{"compound": "CaMg4Au", "space_group": "Pmma", "system": "(100) surface, a half layer of Mg termination above Mg and CaMgAu", "method": "DFT (r2SCAN)", "surface energy γ [J/m^2]": 0.9}
{"compound": "AgInSbS4", "space_group": "Imma", "system": "(101) surface, a half layer of Sb termination above Ag", "method": "DFT (r2SCAN)", "surface energy γ [J/m^2]": 0.2}
{"compound": "CaRh3B2", "space_group": "P6/mmm", "system": "(10-10) surface, a half layer of CaRh termination above B", "method": "DFT (r2SCAN)", "surface energy γ [J/m^2]": 2.1}
{"compound": "AlN", "space_group": "Fm-3m", "system": "(110) surface, ending in half a plane of AlN over AlN", "method": "DFT (r2SCAN)", "surface energy γ [J/m^2]": 2.5}
{"compound": "nickel monosilicide (NiSi)", "space_group": "Pmmn", "system": "(010) surface, a half layer of NiSi termination above NiSi", "method": "DFT (r2SCAN)", "surface energy γ [J/m^2]": 1.7}
{"compound": "Ti3N", "space_group": "P6_322", "system": "(0001) surface, a half layer of N termination above 3 Ti", "method": "DFT (r2SCAN)", "surface energy γ [J/m^2]": 2.8}
{"compound": "Ag6GeO4(SO4)", "space_group": "I4_1/amd", "system": "(101) surface, a half layer of Ag2O2 termination above 2 O", "method": "DFT (r2SCAN)", "surface energy γ [J/m^2]": 0.5}
{"compound": "NaVSe2", "space_group": "R-3m", "system": "(10-14) surface, Se termination above NaV", "method": "DFT (r2SCAN)", "surface energy γ [J/m^2]": 0.4}
{"compound": "barium metatantalate (BaTa2O6)", "space_group": "Pbam", "system": "(010) surface, a half layer of Ba termination above O", "method": "DFT (r2SCAN)", "surface energy γ [J/m^2]": 0.9}
{"compound": "rubidium pentasulfide (Rb2S5)", "space_group": "P2_12_12_1", "system": "(001) surface, S termination above RbS", "method": "r²SCAN+rVV10", "surface energy γ [J/m^2]": 0.2}
{"compound": "Cr2IrB2", "space_group": "Pnnm", "system": "(100) surface, Cr termination above IrB2", "method": "DFT (r2SCAN)", "surface energy γ [J/m^2]": 3.0}
{"compound": "MgIn", "space_group": "P4/mmm", "system": "(101) surface, ending in MgIn over MgIn", "method": "DFT (r2SCAN)", "surface energy γ [J/m^2]": 0.5}